| Compound | Space group | Functional | Result |
|---|---|---|---|
| MoPt2Ta | P4/mmm, no. 123 | r²SCAN | ħω_p 5.37 eV; root mean square (RMS) electron velocity on the Fermi surface 4.34 ×10⁵ m/s; ρ·λ 8.75 ×10⁻¹⁶ Ω m²; ħω_p,min 4.90 eV; ħω_p (max) 5.59 eV; ρ × λ (best axis) 8.19 ×10⁻¹⁶ Ω m² |
| Al9Cu4La11 | Cmmm, no. 65 | r²SCAN | ħω_p 2.24 eV; root mean square (RMS) electron velocity on the Fermi surface 2.88 ×10⁵ m/s; ρ·λ 30.8 ×10⁻¹⁶ Ω m²; ħω_p,min 1.63 eV; ħω_p (max) 3.07 eV; ρ × λ (best axis) 16.7 ×10⁻¹⁶ Ω m² |
| Sr2Rh3Pt | R-3m | r²SCAN | ħω_p 4.42 eV; root mean square (RMS) electron velocity on the Fermi surface 4.29 ×10⁵ m/s; ρ·λ 12.9 ×10⁻¹⁶ Ω m²; ħω_p,min 4.32 eV; ħω_p (max) 4.46 eV; ρ × λ (best axis) 12.7 ×10⁻¹⁶ Ω m² |
| Al2Ca3Pt6 | Im-3m, no. 229 | r²SCAN | ħω_p 3.75 eV; root mean square (RMS) electron velocity on the Fermi surface 5.51 ×10⁵ m/s; ρ·λ 20.4 ×10⁻¹⁶ Ω m²; transport spin polarization 7 % |
| SrRh | Cmcm | r²SCAN | ħω_p 3.23 eV; root mean square (RMS) electron velocity on the Fermi surface 4.44 ×10⁵ m/s; ρ·λ 21.9 ×10⁻¹⁶ Ω m²; ħω_p,min 2.44 eV; ħω_p (max) 4.18 eV; ρ × λ (best axis) 13.1 ×10⁻¹⁶ Ω m² |
| AlInMgZr | Pmmm, no. 47 | r²SCAN | ħω_p 4.84 eV; root mean square (RMS) electron velocity on the Fermi surface 8.04 ×10⁵ m/s; ρ·λ 18.0 ×10⁻¹⁶ Ω m²; ħω_p,min 4.45 eV; ħω_p (max) 5.03 eV; ρ × λ (best axis) 16.0 ×10⁻¹⁶ Ω m² |
| PdPt2Sc3 | P-3m1, no. 164 | r²SCAN | ħω_p 5.86 eV; root mean square (RMS) electron velocity on the Fermi surface 6.55 ×10⁵ m/s; ρ·λ 9.59 ×10⁻¹⁶ Ω m²; ħω_p,min 5.82 eV; ħω_p (max) 5.94 eV; ρ × λ (best axis) 9.39 ×10⁻¹⁶ Ω m² |
| Ta3Ti2W2 | C2/m, no. 12 | r²SCAN | ħω_p 4.81 eV; root mean square (RMS) electron velocity on the Fermi surface 3.62 ×10⁵ m/s; ρ·λ 8.26 ×10⁻¹⁶ Ω m²; ħω_p,min 3.64 eV; ħω_p (max) 5.86 eV; ρ × λ (best axis) 5.56 ×10⁻¹⁶ Ω m² |
| Al2MnPt3 | Imma, no. 74 | r²SCAN | ħω_p 3.89 eV; root mean square (RMS) electron velocity on the Fermi surface 5.38 ×10⁵ m/s; ρ·λ 19.4 ×10⁻¹⁶ Ω m²; ħω_p,min 3.09 eV; ħω_p (max) 4.38 eV; ρ × λ (best axis) 15.8 ×10⁻¹⁶ Ω m² |
| AlO4Rh | I4_1md, no. 109 | r²SCAN | ħω_p 0.71 eV; root mean square (RMS) electron velocity on the Fermi surface 1.15 ×10⁵ m/s; ρ·λ 123 ×10⁻¹⁶ Ω m²; ħω_p,min 0.57 eV; ħω_p (max) 0.78 eV; ρ × λ (best axis) 110 ×10⁻¹⁶ Ω m² |
| Au2GeSc | Cmcm, no. 63 | r²SCAN | ħω_p 3.66 eV; root mean square (RMS) electron velocity on the Fermi surface 5.08 ×10⁵ m/s; ρ·λ 19.8 ×10⁻¹⁶ Ω m²; ħω_p,min 2.85 eV; ħω_p (max) 4.72 eV; ρ × λ (best axis) 12.9 ×10⁻¹⁶ Ω m² |
| Co6IrPt | P-6m2 | r²SCAN | ħω_p 5.40 eV; root mean square (RMS) electron velocity on the Fermi surface 4.07 ×10⁵ m/s; ρ·λ 8.72 ×10⁻¹⁶ Ω m²; ħω_p,min 4.99 eV; ħω_p (max) 6.15 eV; ρ × λ (best axis) 5.84 ×10⁻¹⁶ Ω m² |